At the PBEsol on HSE06 geometries level, interstitial Co in Si (charge 0, spin 1/2, about D3d symmetry, nucleus: Si with 4 Si at 2.33 to 2.36 Å, 4.49 Å from the atom with the most spin, mean of 6 alike) (remark: not HSE06's ground state; another electronic state than HSE06's; not a gapped ground state in this method; the isotropic part lacks core polarization) shows an isotropic ²⁹Si hyperfine coupling a of 0.70 MHz and an axial ²⁹Si hyperfine coupling b (A∥ = a + 2b) of -0.65 MHz.

According to PBEsol on HSE06 geometries, N on C's site next to Ti on Si's site in 4H-SiC (P63mc) (4H polytype, charge 0, spin 1/2, on the hexagonal site of C and the quasi-cubic site of Si, about Cs symmetry, nucleus: Si with 4 C at 1.85 to 1.91 Å, 3.22 Å from the atom with the most spin, mean of 2 alike) (remark: the isotropic part lacks core polarization) has an isotropic ²⁹Si hyperfine coupling a of -9.62 MHz and an axial ²⁹Si hyperfine coupling b (A∥ = a + 2b) of -0.55 MHz.